HSE06-D3(BJ)//r2SCAN+rVV10 with a ωB97M-V cluster correction gives the reaction O-Si(NMe2)3* + NH3 → O-Si(NH2)(NMe2)2* + HNMe2 (co-reactant's ligand exchange; following O-H* + Si(NMe2)4 → O-Si(NMe2)3* + HNMe2; the grafted Si is bonded to one O of the surface) on α-cristobalite SiO2(101) with 4.9 single silanols per nm² (1.63 nm² cell) (remark: r2SCAN+rVV10 missed its lab check on barriers; a higher saddle may lie on the way) an Ea (from the adsorbed state) of 1.49 eV, a TS energy relative to isolated reactants of 0.89 eV and a reverse barrier from the adsorbed products of 1.43 eV. rev-vdW-DF2//r2SCAN+rVV10 predicts that the etch step (*Ge)(*GeF)2GeF + H2O(g) → (*Ge)(*GeF)GeF(OH) + *GeHF (H2O breaking the Ge-Ge chain bond) on Ge(110) with a single fluorine atom chemisorbed on each first-layer germanium atom (simulation box with 1.36 nm² in-plane area) (remark: r2SCAN+rVV10 missed its lab check on barriers) has an energy barrier from the adsorbed reactants to the transition state of 1.63 eV, a TS energy relative to isolated reactants of 1.08 eV and a reverse barrier of 0.64 eV. RPBE//r2SCAN+rVV10 predicts that the reaction N-SiH2(NH2)* + NH3 → N-SiH(NH2)2* + H2 (co-reactant's ligand exchange; following N-H* + SiH2(NEt2)2 → N-SiH2(NEt2)* + HNEt2 and then N-SiH2(NEt2)* + NH3 → N-SiH2(NH2)* + HNEt2; the grafted Si is bonded to one NH of the surface) on NH₂/NH-terminated β-Si₃N₄(0001) (6.0 and 6.0 nm⁻², respectively) (simulation box cross-sectional area: 1.50 nm2) (remark: r2SCAN+rVV10 missed its lab check on barriers) has an Ea (from the adsorbed state) of 1.49 eV, a TS energy relative to isolated reactants of 1.45 eV and a reverse barrier from the adsorbed products of 1.71 eV.